## cubic Ir (space group Fm-3m, #225), freestanding (100) thin film (t = 1.35 nm), 7 ML, T = 300 K, I ∥ [011]
DFT-r2SCAN results
remark: not checked against measurements
ballistic conductance per unit width at E − E_F = -0.2 eV: 30.6 G₀/nm
ballistic conductance per unit width at E − E_F = -0.1 eV: 30.1 G₀/nm
ballistic conductance per unit width at E − E_F = +0.1 eV: 29.9 G₀/nm
ballistic conductance per unit width at E − E_F = +0.2 eV: 30.6 G₀/nm